First-principles data

Crystal & Space group & Functional & Remark & Li$_{2}$AlBSe$_{4}$–Li$_{2}$AlGaSe$_{4}$ mixing energy (I$\bar{4}$ endmembers as reference) [meV/atom] \\
\hline
Li4Al2GaBSe8 & C2 & DFT-LDA & doubtful: it includes the strain energy of another functional's geometry & 7.774 \\